| crystal | symmetry | case | functional | result |
|---|---|---|---|---|
| Cu2TeCl6 | R-3 | sheet, 2 layers | HSE06+D3 | mean distance to the closest neighbouring atom 2.283 Å; thickness d from the bottommost to the topmost atom 9.149 Å; average layer-to-layer distance 6.142 Å |
| SrCuGe | No. 187 | (11-20) facet, 8.3 Å thick film | DFT (r2SCAN) | mean distance to the closest neighbouring atom 2.622 Å; slab thickness d between the centres of the outermost atoms 6.354 Å; shortest interatomic distance d_min 2.329 Å |
| Be2ZnTe3 | No. 9 | (010) facet, 6.1 Å thick film | hybrid DFT (HSE06) | mean distance to the closest neighbouring atom 2.415 Å; slab thickness d between the centres of the outermost atoms 4.282 Å; shortest interatomic distance d_min 2.355 Å |
| Mg6Pt2Ag | No. 164 | (10-10) facet, 4.0 Å thick film | DFT (r2SCAN) | mean distance to the closest neighbouring atom 2.580 Å; slab thickness d between the centres of the outermost atoms 2.979 Å; shortest interatomic distance d_min 2.508 Å |
| Pb3S2Se | No. 11 | (010) facet, 6.0 Å thick film | DFT (r2SCAN) | mean distance to the closest neighbouring atom 2.697 Å; slab thickness d between the centres of the outermost atoms 2.892 Å; shortest interatomic distance d_min 2.653 Å |
| PtCu6 | No. 148 | (11-20) facet, 10.2 Å thick film | DFT (r2SCAN) | mean distance to the closest neighbouring atom 2.479 Å; slab thickness d between the centres of the outermost atoms 9.323 Å; shortest interatomic distance d_min 2.399 Å |
| Sc3RuPt2 | P-3m1 | (10-10) surface, 15.8 Å film | DFT (r2SCAN) | mean distance to the closest neighbouring atom 2.718 Å; slab thickness d between the centres of the outermost atoms 14.50 Å; shortest interatomic distance d_min 2.587 Å |
| LiSbS | No. 11 | (100) facet, 8.8 Å thick film | DFT (r2SCAN) | mean distance to the closest neighbouring atom 2.417 Å; slab thickness d between the centres of the outermost atoms 6.746 Å; shortest interatomic distance d_min 2.367 Å |